DFT results

[PBE] PbSrHf₂O₆ (space group P4mm) (remark: doubtful): harmonic mean of the directional hole effective masses = 1.892 m_0
[PBEsol] TlAu₇O₄ (space group C2/m): harmonic mean of the directional hole effective masses = 0.260 m_0
[mBJ] H-lanthanum borate, -2% uniaxial strain along [001]: harmonic mean of the directional hole effective masses = 1.686 m_0
[PBEsol] Ca2NF (space group P-3m1) (remark: doubtful): harmonic mean of the directional hole effective masses = 1.247 m_0
[GFN1-xTB (tight binding)] ordered Sn₀.₁₂₅Si₀.₈₇₅C (space group Cm), +3% shear strain between [001] and [010]: harmonic mean of the directional hole effective masses = 1.168 m_0, E(ε) − E(0) = 4.055 meV atom⁻¹, shearing stress (τ) = 3.764 GPa
[PBE+D3(BJ)] Sn4S7Se (space group Pm), +3% uniaxial strain along [100], other dimensions held (remark: doubtful): harmonic mean of the directional hole effective masses = 0.672 m_0
[LDA] ZrTiN2Br2 (space group Pmm2) (remark: doubtful): harmonic mean of the directional hole effective masses = 0.441 m_0
[r2SCAN+D4] ordered Mg₀.₅Zn₀.₅Cl₂ (space group C2/m), -1.6% biaxial strain in the (100) plane (remark: doubtful): harmonic mean of the directional hole effective masses = 1.310 m_0
[PBEsol] Sc₂AsPO₈ (space group I4̄m2), +1.5% biaxial strain in the (001) plane, other dimensions held: harmonic mean of the directional hole effective masses = 2.943 m_0, E(ε) − E(0) = 4.283 meV atom⁻¹, average in-plane stress (σ_xx + σ_yy)/2 (tensile > 0) = 4.232 GPa
[PBE] YAlGa₂N₄ (space group Pm): harmonic mean of the directional hole effective masses = 2.973 m_0, polycrystalline shear modulus in the Voigt-Reuss-Hill approximation = 61.74 GPa, VRH Young's modulus = 162.7 GPa
[PBE] ordered Ge₂.₅Sn₀.₅N₄ (space group Pm) (remark: doubtful): harmonic mean of the directional hole effective masses = 5.678 m_0
[PBE] ordered Al₀.₅In₀.₅GaO₃ (space group P3̄m1), -1.5% biaxial strain in the (10-10) plane (remark: doubtful): harmonic mean of the directional hole effective masses = 1.925 m_0